First-principles data

ZrGeO4 (I41/a), +1.5% biaxial strain in the (001) plane; rigid-ion Morse (force field); strain energy E_s: 8.573 meV/atom; mean biaxial stress (tension positive): 8.429 GPa
rock-salt NaF, +3% biaxial strain in the (111) plane; PET-OMat-S+D3(BJ) (machine-learned potential); strain energy E_s: 6.001 meV/atom; mean biaxial stress (tension positive): 2.589 GPa
Ti3InN (Pm-3m), +4.5% uniaxial strain along [001]; AM05 (remark: doubtful); strain energy E_s: 4.109 meV/atom
wurtzite ZnSe (P63mc), -4.5% biaxial strain in the (10-10) plane, other dimensions held; PBEsol; strain energy E_s: 49.04 meV/atom; mean biaxial stress (tension positive): -8.332 GPa